regular Si-Si bond + N, near the SiO<sub>2</sub>/Si<sub>0.75</sub>Ge<sub>0.25</sub>(001) interface (Si<sub>0.75</sub>Ge<sub>0.25</sub> strained to Si), 1.6 angstroms inside the Si<sub>0.75</sub>Ge<sub>0.25</sub> from interface 1 by TASK (remark: one site in one model; a metastable level in HSE06; its rebonding leaves an atom further out short of a bond; the same calculation in HSE06 missed its lab check) → transition level above valence band of Si0.75Ge0.25 (0/-1) 0.30 eV
N on Si's site near the interface of pseudomorphic Si0.75Ge0.25 on Si(001), in the silicon, 7.2 Å away from interface 1 by HSE06 hybrid DFT (remark: one site in one model; this method missed its lab check) → transition level above valence band of Si0.75Ge0.25 (+1/0) 0.19 eV, transition level above valence band of Si0.75Ge0.25 (0/-1) 0.63 eV